Calculated properties

crystal; case; method; remark; ΔG° at 25 °C [kJ mol⁻¹]
aqueous conversion of [Hg(C3H3O4)(OH)(H2O)2] (distorted seesaw, singlet, ligand bound by 1 carboxyl O, protonated at carboxyl O) to [Hg(C3H3O4)(OH)(H2O)] (T-shaped, singlet, ligand bound by 1 carboxyl O, protonated at carboxyl O); "balanced by liquid water; ligand, in any protonation state: malonate"; PBE0-D3(BJ)/SMD//B3LYP-D4 with no outer waters; not checked against measurements; -9.6
aqueous conversion of [Ti(OH)3(H2O)3]⁺ (distorted octahedral, singlet) to [Ti(OH)3(H2O)2]⁺ (trigonal bipyramidal, singlet); water gained or lost referenced to the liquid; LC-ωPBE-D3(BJ)/SMD//B3LYP-D4 with no outer waters; not checked against measurements; 12.4
the aqueous conversion of [LaCl(H2O)7]²⁺ (square antiprismatic, singlet) to [LaCl(H2O)8]²⁺ (tricapped trigonal prismatic, singlet); balanced by liquid water; r2SCAN-D4/SMD//B3LYP-D4 with no outer waters; not checked against measurements; -0.5
aqueous conversion of [Bi(NH3)2(OH)(H2O)3]²⁺ (roughly octahedral, singlet) to [Bi(NH3)2(OH)(H2O)2]²⁺ (square pyramidal, singlet); water gained or lost referenced to the liquid; LC-ωPBE-D3(BJ)/SMD//B3LYP-D4 with no outer waters; not checked against measurements; -4.0
[WO2Cl(OH)(H2O)2](aq) (distorted Oh, singlet) → [WO2Cl(OH)(H2O)](aq) (TBP, singlet); water gained or lost referenced to the liquid; r2SCAN-D4/SMD//B3LYP-D4 with no outer waters; not checked against measurements; 18.8
aqueous conversion of [Sn(NH3)(H2O)5]²⁺ (distorted pentagonal pyramidal, singlet) to [Sn(NH3)(H2O)4]²⁺ (square pyramidal, singlet); water gained or lost referenced to the liquid; LC-ωPBE-D3(BJ)/SMD//B3LYP-D4 with no outer waters; not checked against measurements; -7.6
aqueous conversion of [Bi(C2O4)(H2O)6]⁺ (square antiprismatic, singlet, ligand bound by 2 carboxyl O) to [Bi(C2O4)(H2O)5]⁺ (pentagonal bipyramidal, singlet, ligand bound by 2 carboxyl O); "balanced by liquid water; ligand, in any protonation state: oxalate"; LC-ωPBE-D3(BJ)/SMD//B3LYP-D4 with no outer waters; not checked against measurements; -7.6
aqueous conversion of [Co(H3SiO4)2(H2O)4] (octahedral, quartet, ligand bound by 2 O, protonated at O ×6) to [Co(H3SiO4)2(H2O)2] (tetrahedral, quartet, ligand bound by 2 O, protonated at O ×6); "balanced by liquid water; ligand, in any protonation state: silicate"; LC-ωPBE-D3(BJ)/SMD//B3LYP-D4 with no outer waters; not checked against measurements; -7.1
aqueous conversion of [Cu(NH3)2(OH)(H2O)2]⁺ (square pyramidal, doublet) to [Cu(NH3)2(OH)(H2O)]⁺ (square planar, doublet); water gained or lost referenced to the liquid; r2SCAN-D4/SMD//B3LYP-D4 with no outer waters; not checked against measurements; -1.1
the aqueous conversion of [Si(C4H5O6)(OH)3] (tetrahedral, singlet, ligand bound by 1 alcohol O, protonated at alcohol O and carboxyl O ×2) to [Si(C4H4O6)(OH)2] (tetrahedral, singlet, ligand bound by 2 alcohol O, protonated at carboxyl O ×2); "balanced by liquid water; ligand, in any protonation state: L-tartrate"; LC-ωPBE-D3(BJ)/SMD//B3LYP-D4 with no outer waters; not checked against measurements; 6.4
the aqueous conversion of [Cd(NH2OH)(H2O)5]²⁺ (octahedral, singlet, ligand bound by 1 amine N, protonated at O on N) to [Cd(NH2OH)(H2O)4]²⁺ (trigonal bipyramidal, singlet, ligand bound by 1 amine N, protonated at O on N); "balanced by liquid water; ligand, in any protonation state: hydroxylamine"; PBE0-D3(BJ)/SMD//B3LYP-D4 with no outer waters; not checked against measurements; 9.1
aqueous conversion of [Cu(C2H7NO)(OH)(H2O)2]⁺ (square pyramidal, doublet, ligand bound by 1 alcohol OH and 1 amine N, protonated at coordinated alcohol O) to [Cu(C2H6NO)(H2O)2]⁺ (square planar, doublet, ligand bound by 1 alcohol O and 1 amine N); "balanced by liquid water; ligand, in any protonation state: ethanolamine"; PBE0-D3(BJ)/SMD//B3LYP-D4 with no outer waters; not checked against measurements; -3.2
aqueous conversion of [MoCl2(OH)3(H2O)]⁻ (distorted octahedral, triplet) to [MoCl2(OH)3]⁻ (trigonal bipyramidal, triplet); water gained or lost referenced to the liquid; ωB97M-V/SMD//B3LYP-D4 with no outer waters; not checked against measurements; -8.9
the aqueous conversion of [MoO2Cl2(OH)]²⁻ (trigonal bipyramidal, doublet) to [MoOCl2(OH)3]²⁻ (octahedral, doublet); balanced by liquid water; r2SCAN-D4/SMD//B3LYP-D4 with no outer waters; not checked against measurements; 7.5
aqueous conversion of [Co(SO4)(H2O)5]⁺ (octahedral, singlet, ligand bound by 1 sulfuryl O) to [Co(SO4)(H2O)4]⁺ (octahedral, singlet, ligand bound by 2 sulfuryl O); "balanced by liquid water; ligand, in any protonation state: sulfate"; r2SCAN-D4/SMD//B3LYP-D4 with no outer waters; not checked against measurements; 4.8
the aqueous conversion of [Zn(OH)2(H2O)3] (distorted trigonal bipyramidal, singlet) to [Zn(OH)2(H2O)] (T-shaped, singlet); balanced by liquid water; r2SCAN-D4/SMD//B3LYP-D4 with no outer waters; not checked against measurements; 10.8
aqueous conversion of [Bi(C2H8NO)(OH)(H2O)5]³⁺ (distorted pentagonal bipyramidal, singlet, ligand bound by 1 alcohol OH, protonated at amine N and coordinated alcohol O) to [Bi(C2H7NO)(H2O)6]³⁺ (dodecahedral, singlet, ligand bound by 1 alcohol OH and 1 amine N, protonated at coordinated alcohol O); "balanced by liquid water; ligand, in any protonation state: ethanolamine"; r2SCAN-D4/SMD//B3LYP-D4 with no outer waters; not checked against measurements; -2.3
[ZrCl(OH)3(H2O)2](aq) (distorted Oh, singlet) → [ZrCl(OH)3(H2O)](aq) (TBP, singlet); water gained or lost referenced to the liquid; r2SCAN-D4/SMD//B3LYP-D4 with no outer waters; not checked against measurements; 26.4
aqueous conversion of [LaF3(OH)(H2O)3]⁻ (distorted capped trigonal prismatic, singlet) to [LaF3(OH)]⁻ (tetrahedral, singlet); water gained or lost referenced to the liquid; LC-ωPBE-D3(BJ)/SMD//B3LYP-D4 with no outer waters; not checked against measurements; -27.9
aqueous conversion of [Sr(C4H4O6)(H2O)7] (capped square antiprismatic, singlet, ligand bound by 2 carboxyl O, protonated at alcohol O ×2) to [Sr(C4H4O6)(H2O)6] (dodecahedral, singlet, ligand bound by 2 carboxyl O, protonated at alcohol O ×2); "balanced by liquid water; ligand, in any protonation state: L-tartrate"; PBE0-D3(BJ)/SMD//B3LYP-D4 with no outer waters; not checked against measurements; -13.4
the aqueous conversion of [VOF2(OH)(H2O)]⁻ (trigonal bipyramidal, doublet) to [VOF2(OH)(H2O)2]⁻ (octahedral, doublet); balanced by liquid water; ωB97M-V/SMD//B3LYP-D4 with 12 explicit outer waters and a learned potential's vibrations; "not checked against measurements; unsure by about 10 kJ/mol"; 24.0
aqueous conversion of [Zn(SO4)(H2O)5] (octahedral, singlet, ligand bound by 1 sulfuryl O) to [Zn(SO4)(H2O)4] (trigonal bipyramidal, singlet, ligand bound by 1 sulfuryl O); "balanced by liquid water; ligand, in any protonation state: sulfate"; ωB97M-V/SMD//B3LYP-D4 with no outer waters; not checked against measurements; 8.9
the aqueous conversion of [WO2(C2H4NO2)(OH)(H2O)] (distorted octahedral, singlet, ligand bound by 1 amine N and 1 carboxyl O) to [WO2(C2H5NO2)(OH)2] (trigonal bipyramidal, singlet, ligand bound by 1 carboxyl O, protonated at amine N); "balanced by liquid water; ligand, in any protonation state: glycinate"; ωB97M-V/SMD//B3LYP-D4 with no outer waters; not checked against measurements; 1.5
aqueous conversion of [Bi(NH3)2(OH)(H2O)3]²⁺ (roughly octahedral, singlet) to [Bi(NH3)2(OH)(H2O)]²⁺ (seesaw, singlet); water gained or lost referenced to the liquid; r2SCAN-D4/SMD//B3LYP-D4 with no outer waters; not checked against measurements; 4.2